r2SCAN predicts that PdRuZr<sub>6</sub> (I4/mmm) has an electrons outside the atoms per formula unit of 0.22.